Calculated properties

| formula | space group | theory | result |
|---|---|---|---|
| C4H8B8N2 | C2/c | r2SCAN+rVV10 | n(N 2p) per atom summed over filled states 3.4; centre of gravity of the occupied N 2p states with respect to the top of the valence band -1.28 eV |
| Pt2AuGa2 | P4/mbm, No. 127 | DFT (r2SCAN) | n(Pt 5d) per atom summed over filled states 9.0; band center ε_5d − EF of occupied Pt states -4.18 eV; n(Au 5d) per atom summed over filled states 9.7; band center ε_5d − EF of occupied Au states -4.54 eV; n(Ga 4s) per atom summed over filled states 1.1; band center ε_4s − EF of occupied Ga states -7.97 eV |
| BiGeTe3 | C2/m, No. 12 | r2SCAN+rVV10 | n(Te 5s) per atom summed over filled states 1.8; band center ε_5s − EF of occupied Te states -11.03 eV; n(Te 5p) per atom summed over filled states 4.2; band center ε_5p − EF of occupied Te states -2.55 eV |
| Hf2ZrSn | P4/mmm, No. 123 | DFT (r2SCAN) | n(Sn 5p) per atom summed over filled states 3.1; band center ε_5p − EF of occupied Sn states -3.26 eV |
| C4H4BrCuO4PS | P21/c, No. 14 | r2SCAN+rVV10 | n(Br 4p) per atom summed over filled states 5.0; centre of gravity of the occupied Br 4p states with respect to the top of the valence band -2.57 eV |
| Zn7Al5 | C2/m, No. 12 | DFT (r2SCAN) | n(Zn 3d) per atom summed over filled states 10; band center ε_3d − EF of occupied Zn states -7.91 eV; n(Al 3p) per atom summed over filled states 2.7; band center ε_3p − EF of occupied Al states -4.32 eV |
| La11Ir4In9 | Cmmm | DFT (r2SCAN) | n(In 5s) per atom summed over filled states 1.2; band center ε_5s − EF of occupied In states -5.45 eV; n(In 5p) per atom summed over filled states 2.0; band center ε_5p − EF of occupied In states -1.72 eV |
| LaY3Ru | P-1, No. 2 | DFT (r2SCAN) | n(Ru 4d) per atom summed over filled states 7.5; band center ε_4d − EF of occupied Ru states -2.32 eV |
| C6H4PbS2 | P21/c | r2SCAN+rVV10 | n(S 3p) per atom summed over filled states 4.4; centre of gravity of the occupied S 3p states with respect to the top of the valence band -2.84 eV |
| TlScSeS | R3m | r2SCAN+rVV10 | n(Tl 6s) per atom summed over filled states 1.8; centre of gravity of the occupied Tl 6s states with respect to the top of the valence band -5.14 eV; n(Tl 6p) per atom summed over filled states 1.0; n(Sc 3d) per atom summed over filled states 1.6; n(Se 4p) per atom summed over filled states 4.7; centre of gravity of the occupied Se 4p states with respect to the top of the valence band -2.69 eV |
| Na5Sm4Si4O16F | I-4 | DFT (r2SCAN) | n(F 2p) per atom summed over filled states 5.6; centre of gravity of the occupied F 2p states with respect to the top of the valence band -3.23 eV |
| Hf2Ta4C3P3 | C2/c, No. 15 | DFT (r2SCAN) | n(Hf 5d) per atom summed over filled states 3.1; n(Ta 5d) per atom summed over filled states 3.9; band center ε_5d − EF of occupied Ta states -4.10 eV; n(C 2p) per atom summed over filled states 3.3; band center ε_2p − EF of occupied C states -4.79 eV; n(P 3p) per atom summed over filled states 3.7 |
| C15H13F | Cc, No. 9 | r2SCAN+rVV10 | n(C 2p) per atom summed over filled states 2.9; centre of gravity of the occupied C 2p states with respect to the top of the valence band -4.64 eV; n(H 1s) per atom summed over filled states 0.7; centre of gravity of the occupied H 1s states with respect to the top of the valence band -5.57 eV; n(F 2p) per atom summed over filled states 5.3; centre of gravity of the occupied F 2p states with respect to the top of the valence band -5.90 eV |
| Cs2RaZn3F12 | R-3m | DFT (r2SCAN) | n(Cs 5p) per atom summed over filled states 6.0; band center ε_5p − EF of occupied Cs states -5.04 eV; n(Zn 3d) per atom summed over filled states 9.7; band center ε_3d − EF of occupied Zn states -4.36 eV; n(F 2p) per atom summed over filled states 5.7; band center ε_2p − EF of occupied F states -2.12 eV |
| MgCrO4 | Cmcm, No. 63 | DFT (r2SCAN) | n(Cr 3d) per atom summed over filled states 3.9; centre of gravity of the occupied Cr 3d states with respect to the top of the valence band -3.79 eV; n(O 2p) per atom summed over filled states 4.8; centre of gravity of the occupied O 2p states with respect to the top of the valence band -2.24 eV |
| ZrRh3Ge2 | P63/mmc, No. 194 | DFT (r2SCAN) | n(Zr 4d) per atom summed over filled states 2.8; band center ε_4d − EF of occupied Zr states -2.92 eV; n(Rh 4d) per atom summed over filled states 8.3; band center ε_4d − EF of occupied Rh states -3.18 eV; n(Ge 4s) per atom summed over filled states 1.3; band center ε_4s − EF of occupied Ge states -9.81 eV |
| Sc6CO2N2 | C2/m, No. 12 | DFT (r2SCAN) | n(N 2p) per atom summed over filled states 4.2; band center ε_2p − EF of occupied N states -4.29 eV |
| Sr2AuGaN | P21/m | DFT (r2SCAN) | n(N 2p) per atom summed over filled states 4.6; band center ε_2p − EF of occupied N states -2.68 eV |
| Sc4Cu2AuAl | R-3m, No. 166 | DFT (r2SCAN) | n(Al 3p) per atom summed over filled states 2.9; band center ε_3p − EF of occupied Al states -2.27 eV |
| Sr2SnGe3 | Pnma, No. 62 | DFT (r2SCAN) | n(Sn 5s) per atom summed over filled states 1.4; band center ε_5s − EF of occupied Sn states -7.84 eV; n(Sn 5p) per atom summed over filled states 2.6; band center ε_5p − EF of occupied Sn states -3.83 eV; n(Ge 4s) per atom summed over filled states 1.6; band center ε_4s − EF of occupied Ge states -8.54 eV |
| Sr2GaVO6 | Fm-3m, No. 225 | DFT (r2SCAN) | n(Ga 4s) per atom summed over filled states 0.5; centre of gravity of the occupied Ga 4s states with respect to the top of the valence band -6.58 eV; n(Ga 4p) per atom summed over filled states 0.7; centre of gravity of the occupied Ga 4p states with respect to the top of the valence band -4.24 eV; n(V 3d) per atom summed over filled states 2.9; centre of gravity of the occupied V 3d states with respect to the top of the valence band -3.88 eV |
| Ga2TiF6 | C2/m, No. 12 | r2SCAN+U+rVV10 | n(F 2p) per atom summed over filled states 5.5; centre of gravity of the occupied F 2p states with respect to the top of the valence band -4.38 eV |
| La6SeBr8 | R-3, No. 148 | r2SCAN+rVV10 | n(La 5d) per atom summed over filled states 2.1; band center ε_5d − EF of occupied La states -3.16 eV; n(La 4f) per atom summed over filled states 0.2; band center ε_4f − EF of occupied La states -2.12 eV; n(Se 4p) per atom summed over filled states 4.2; band center ε_4p − EF of occupied Se states -4.70 eV |
| Sc5Pd2In4 | Pbam, No. 55 | DFT (r2SCAN) | n(In 5p) per atom summed over filled states 2.5; band center ε_5p − EF of occupied In states -2.51 eV |
| KNiCoCl6 | P312 | r2SCAN+U+rVV10 | n(Cl 3p) per atom summed over filled states 5.5; centre of gravity of the occupied Cl 3p states with respect to the top of the valence band -1.96 eV |
| BaPdPtSn2 | I-4m2, No. 119 | DFT (r2SCAN) | n(Ba 5p) per atom summed over filled states 6.0; band center ε_5p − EF of occupied Ba states -13.67 eV; n(Pd 4d) per atom summed over filled states 9.4; band center ε_4d − EF of occupied Pd states -3.11 eV; n(Pt 5d) per atom summed over filled states 9.2; band center ε_5d − EF of occupied Pt states -3.21 eV |
| W2Fe | I4/mcm, No. 140 | DFT (r2SCAN) | n(W 5d) per atom summed over filled states 5.0; band center ε_5d − EF of occupied W states -2.81 eV; n(Fe 3d) per atom summed over filled states 6.9; band center ε_3d − EF of occupied Fe states -2.21 eV |
| K2TlAgBr5 | Cmc21, No. 36 | r2SCAN+rVV10 | n(K 3p) per atom summed over filled states 6.0; centre of gravity of the occupied K 3p states with respect to the top of the valence band -12.90 eV; n(Tl 6s) per atom summed over filled states 1.6; centre of gravity of the occupied Tl 6s states with respect to the top of the valence band -4.61 eV; n(Tl 6p) per atom summed over filled states 1.1; n(Ag 4d) per atom summed over filled states 9.9 |
| Mg4In15Sn | P4/mmm, No. 123 | DFT (r2SCAN) | n(In 5s) per atom summed over filled states 1.3; band center ε_5s − EF of occupied In states -4.84 eV; n(In 5p) per atom summed over filled states 2.0; band center ε_5p − EF of occupied In states -3.50 eV; n(Sn 5s) per atom summed over filled states 1.6; band center ε_5s − EF of occupied Sn states -6.36 eV |
| CaCo3As2 | C2/m, No. 12 | DFT (r2SCAN) | n(Co 3d) per atom summed over filled states 7.9; band center ε_3d − EF of occupied Co states -2.29 eV; n(As 4s) per atom summed over filled states 1.7; band center ε_4s − EF of occupied As states -11.98 eV; n(As 4p) per atom summed over filled states 4.1; band center ε_4p − EF of occupied As states -4.19 eV |
| Ti6C2O | P42/mnm, No. 136 | DFT (r2SCAN) | n(Ti 3d) per atom summed over filled states 2.8; band center ε_3d − EF of occupied Ti states -1.84 eV; n(C 2p) per atom summed over filled states 3.4; band center ε_2p − EF of occupied C states -3.63 eV; n(O 2p) per atom summed over filled states 4.9; band center ε_2p − EF of occupied O states -7.50 eV |
| SrUO2(TeO3)2 | C2/m | r2SCAN+rVV10 | n(U 6d) per atom summed over filled states 1.7; centre of gravity of the occupied U 6d states with respect to the top of the valence band -3.39 eV; n(U 5f) per atom summed over filled states 2.6; centre of gravity of the occupied U 5f states with respect to the top of the valence band -1.78 eV; n(Te 5s) per atom summed over filled states 1.4; centre of gravity of the occupied Te 5s states with respect to the top of the valence band -7.63 eV |